Computed values

product complex of the gas-phase protolysis Pt(CH3)3Cp + HCOOH → Pt(HCOO)(CH3)3 + CpH, singlet by ωB97X-D3(BJ) => r(Pt–C) of the scissile bond 2.56 angstrom, Mayer bond order (MBO) of the Pt–C bond cleaved during the reaction 0.44, r(H–O) of the scissile bond 4.12 angstrom, Mayer bond order (MBO) of the H–O bond cleaved during the reaction 0.00, Pt–O separation for the bond created by the reaction 2.24 angstrom, Mayer bond order of the Pt–O bond formed in the reaction 0.59
gas-phase protolysis Pt(CH3)2(cod) + H2O2 → Pt(CH3)(OOH)(cod) + CH4, cod: 1,5-cyclooctadiene by ωB97X-D3(BJ) => reacting Pt-C bond length in reactant 1 2.06 angstrom, Mayer's bond order for the reacting platinum-carbon bond in the first-listed reactant 0.93, first reactant's Hirshfeld charge on platinum 0.36 e, r(H-O) for the reacting bond of reactant 2 0.97 angstrom, Mayer bond order in reactant 2 of the H–O bond involved in the reaction 0.98